SnBaAu2O4 (P-3m1), on the lattice of Au2PbSnO4 / PBE (remark: doubtful) / density of states N(E) averaged over approximately EF ± 0.2 eV 0.652 states/eV per atom
LiInO (P4/mmm), -2.25% biaxial strain in the (001) plane / LDA+SOC / density of states N(E) averaged over approximately EF ± 0.2 eV 0.151 states/eV per atom / avg. Fermi velocity vF 7.675 10⁵ m/s
TiYO3 (Pm-3m) / LAK / density of states N(E) averaged over approximately EF ± 0.2 eV 0.406 states/eV per atom
TiHfGe2 (Cmmm), +2.25% biaxial strain in the (100) plane, other dimensions held / PBEsol / density of states N(E) averaged over approximately EF ± 0.2 eV 0.500 states/eV per atom / mean biaxial stress (tension positive) 5.345 GPa
NbTiSr2O6 (P4/mmm), +1.6% uniaxial strain along [001], other dimensions held / r²SCAN / density of states N(E) averaged over approximately EF ± 0.2 eV 0.198 states/eV per atom
MoN (P6_3/mmc), +1.6% uniaxial strain along [0001] / r²SCAN / density of states N(E) averaged over approximately EF ± 0.2 eV 0.351 states/eV per atom
AlCoAg2 (P3m1) / PBEsol / density of states N(E) averaged over approximately EF ± 0.2 eV 0.649 states/eV per atom / avg. Fermi velocity vF 3.886 10⁵ m/s / spin polarisation of the electronic states near the Fermi level -38.39 % / direction-averaged Drude plasma frequency 5.375 eV / intraband plasma frequency ωp (E ∥ ab) 5.323 eV / intraband plasma frequency ωp (E ∥ c) 5.476 eV
ZrTe2 (P-3m1) / PBE+D3(BJ) / density of states N(E) averaged over approximately EF ± 0.2 eV 0.337 states/eV per atom / avg. Fermi velocity vF 5.361 10⁵ m/s / direction-averaged Drude plasma frequency 3.165 eV / intraband plasma frequency ωp (E ∥ ab) 3.560 eV / intraband plasma frequency ωp (E ∥ c) 2.168 eV / bulk resistivity × MFP, directional mean 28.09 10⁻¹⁶ Ω m²
Y2Sr2CP2 (P-6m2), +1.5% uniaxial strain along [1-100] / PBEsol / density of states N(E) averaged over approximately EF ± 0.2 eV 0.195 states/eV per atom / strain energy 0.957 meV/atom / tension-positive uniaxial stress 0.843 GPa
SrTiSi2 (Pmc21), at 8 GPa / PBEsol / density of states N(E) averaged over approximately EF ± 0.2 eV 0.731 states/eV per atom
W3Ta2 (Fmmm), -2% uniaxial strain along [100] / PBEsol / density of states N(E) averaged over approximately EF ± 0.2 eV 0.525 states/eV per atom / strain energy 6.887 meV/atom / tension-positive uniaxial stress -7.185 GPa
Cd2Au3 (C2/m), +1% uniaxial strain along [010] / PBE / density of states N(E) averaged over approximately EF ± 0.2 eV 0.260 states/eV per atom